compound & case & theory & remark & electron potential energy in vacuum outside the positive polar surface minus that outside the negative one [eV] \\
\hline
isolated slab with 8 metal-atom layers built from bulk ferroelectric Pca21 Hf$_{0.5}$Zr$_{0.5}$O$_{2}$ in the (011) orientation & polarization along c, alternating Hf and Zr planes, 3 O per 37 Å² cell on each surface replaced by 2 F each & r²SCAN+rVV10 & not checked against measurements & -0.36 \\